Simulation summary

* ZnGa6Al2 intermetallic in P-6m2, #187: r²SCAN imaginary dielectric function ε2 (interband only) at 0.5 eV 307, imaginary dielectric function ε2 (interband only) at 0.75 eV 138, imaginary dielectric function ε2 (interband only) at 1 eV 74, imaginary dielectric function ε2 (interband only) at 1.25 eV 47, imaginary dielectric function ε2 (interband only) at 1.5 eV 29, imaginary dielectric function ε2 (interband only) at 2 eV 12
* Sr2Mg5Zn12 in R-3m: r²SCAN imaginary dielectric function ε2 (interband only) at 3 eV 11, imaginary dielectric function ε2 (interband only) at 5 eV 2.8